{"formula": "tetragonal Hf7Ru intermetallic", "sg": "I4/mmm", "xc": "GGA-PBEsol", "enthalpy of formation [eV/atom]": -0.03}
{"formula": "C18H10Cl2O2Se2", "sg": "P21/c", "xc": "r2SCAN+D4", "enthalpy of formation [eV/atom]": -0.12}
{"formula": "hexagonal titanium tungsten ruthenium nitride (Ti2WRuN4)", "sg": "P-6m2", "xc": "WC", "remark": "doubtful: it includes the strain energy of another functional's geometry", "enthalpy of formation [eV/atom]": -0.81}
{"formula": "MnFe3PtNi3", "sg": "Cm", "xc": "r²SCAN", "remark": "not the ground state; doubtful", "enthalpy of formation [eV/atom]": -0.08}